First-principles data

At the r2SCAN level, an In atom (bonded to 6 O; 3.18 Å from the defect) at interstitial H (charge +1; as a hydroxyl; nearest metals In at 2.3 Å, Ga at 2.4 Å, Ga at 2.7 Å, In at 3.0 Å and In at 3.2 Å) in amorphous InGaO_x (In/Ga = 2/1) (remark: not checked against measurements; a learned potential made the glass; without the cell's charged background, about 0.2 eV higher per unit of positive charge; with the core hole its sign may differ) shows an initial-state ΔBE(In 1s) vs. the In mean in the defect-free film of 0.24 eV and an initial-state contribution to the In 1s binding energy shift, referenced to the same atom with no defect present of 0.23 eV.
At the r2SCAN level, an In atom (bonded to 6 O; 3.51 Å from the defect) at an O vacancy (charge +2; the missing O was bonded to 4 In; nearest metals In at 2.1 Å, In at 2.3 Å, In at 2.6 Å, In at 2.7 Å and In at 3.3 Å) in amorphous In2O3 (remark: not checked against measurements; a learned potential made the glass; without the cell's charged background, about 0.2 eV higher per unit of positive charge; with the core hole its sign may differ) shows an initial-state ΔBE(In 1s) vs. the In mean in the defect-free film of -0.40 eV and an initial-state contribution to the In 1s binding energy shift, referenced to the same atom with no defect present of -0.01 eV.
According to r2SCAN, an In atom (bonded to 5 O; to 6 O without the defect; 2.86 Å from the defect) at an O vacancy with one H 2.9 Å away (charge -1; as H on metal; the missing O was bonded to 2 In and 2 Ga; the metals nearest to the vacant site are Zn at 0.9 Å, In at 2.2 Å, In at 2.4 Å, Ga at 2.6 Å and Zn at 3.4 Å) in amorphous multicomponent oxide with In, Ga and Zn cations in a mole ratio of 2:3:1 (remark: not checked against measurements; a learned potential made the glass; metals trap two of the electrons, and in HSE06 such forms are almost never as stable as charge +1; without the cell's charged background, about 0.2 eV higher per unit of positive charge; with the core hole its sign may differ) has an initial-state ΔBE(In 1s) vs. the In mean in the defect-free film of 0.24 eV and an initial-state contribution to the In 1s binding energy shift, referenced to the same atom with no defect present of 0.25 eV.
At the r2SCAN level, an In atom (bonded to 6 O; 3.85 Å from the defect) at an O vacancy (charge 0; the missing O was bonded to 2 In and 2 Zn; nearest metals Zn at 1.4 Å, Zn at 1.5 Å, In at 2.4 Å, In at 2.6 Å and Zn at 3.6 Å) in amorphous multicomponent oxide with In, Ga and Zn cations in a mole ratio of 3:1:1 (remark: not checked against measurements; a learned potential made the glass; with the core hole its sign may differ) shows an initial-state ΔBE(In 1s) vs. the In mean in the defect-free film of 0.02 eV and an initial-state contribution to the In 1s binding energy shift, referenced to the same atom with no defect present of 0.09 eV.